hydroxylated (101) face of α-cristobalite SiO2 with 4.9 OH nm⁻² present as single silanols, band of the bend of OH bonded to Si (the highest in wavenumber of 3 such; one mode per cell) at the reacting site after the step O-H* + Hf(OMe)4 → O-Hf(OMe)3* + MeOH, supercell cross-section 1.6 nm²
functional: r²SCAN+rVV10
remark: not checked against measurements; the product may have lower forms
infrared intensity per cell for polarization perpendicular to the surface: 0.3 km/mol

otherwise H-terminated Si(001)-2×1, band of the antisymmetric deformation of SiH3 bonded to Ge (4 modes per cell) at the reacting site after the step Si2H6(g) → SiH3* + SiH3* (at the two atoms of one dimer (bare Ge and bare Ge)), supercell cross-section 2.4 nm²
functional: rev-vdW-DF2
remark: not checked against measurements; the product may have lower forms
infrared intensity per cell for polarization perpendicular to the surface: 4.9 km/mol